First-principles data

We ran LAK on r2SCAN geometries on an O atom (bonded to 1 In, 1 Ga and 1 Zn at 1.93 to 2.06 Å) in amorphous form of InGaZnO4 (pristine, quenched model 6) (remark: such values missed their lab check; a learned potential made the glass) and found that its quadrupole coupling C_Q of ¹⁷O is 4.34 MHz.